Formula, Space group, Case, Theory, Remark, Result, measured
SrWO4, #125, -, r2SCAN, -, net magnetic moment μ 0.0 μB/atom, -
CoP2, #14, -, r2SCAN, -, V/N 13 Å³ per atom, -
B2 ScCu, #221, "wavelength: 555, thickness: 10", PBEsol, -, lowest principal plasma energy 5.25 eV; second-largest principal plasma energy ħω_p as a fraction of the largest 1; power reflection coefficient at 555 nm 39 %; localized surface plasmon resonance quality factor −ε_1/ε_2 at 555 nm 0.12; CIELAB lightness 69; redness (a*) 7, -
Li3Pd4Pb, P4/mmm, -, PBEsol, -, smallest principal plasma frequency 5.10 eV; largest principal value of the plasma frequency tensor 6.94 eV; rms group velocity of electrons at the Fermi energy 8.40 10⁵ m/s; product of bulk resistivity and electron mean free path 13.1 10⁻¹⁶ Ω m²; minimum ρλ over the transport axes 9.0 10⁻¹⁶ Ω m²; highest ρλ among the transport axes 17.0 10⁻¹⁶ Ω m², -
BeH2, #122, -, r2SCAN, -, D_calc 0.76 g/cm³; energy above the lowest-energy combination of other phases -85 meV atom⁻¹; cohesive energy of the solid 2.91 eV per atom, BeH2 (amorphous): density 0.65 g/cm³ (298 K)
ThIrP, #109, -, r2SCAN, -, heat of formation -1.4 eV per atom, -
Cu2GaBSe4, #82, -, HSE06, -, V/N 20 Å³ per atom, -
GdMn2B6, Immm, -, r2SCAN, -, net magnetic moment μ 0.0 μB/atom, -
Y3Pd20Si6, #225, -, r2SCAN, -, calculated band gap E_g 0.0 eV, -
BaCdO2, #36, -, r2SCAN, -, calculated band gap E_g 1.9 eV, -
La3Ni2Ge2As, #166, -, r2SCAN, the magnetic order is undecided, maximum magnetic moment on an individual atom 0.19 μ_B; volume magnetization μ_0M 0.03 T; absolute value of the spin polarization at E_F 50 %; magnetic energy difference ΔE = E_other − E_FM (lowest-energy other order) 3.3 meV per magnetic atom, -
Mg2HgGa, #225, "wavelength: 800, thickness: 10", "PBEsol, for the best-conducting or the mean polarisation", -, energy of the lowest-lying plasmon mode for the most conducting or the mean polarization 11.10 eV, -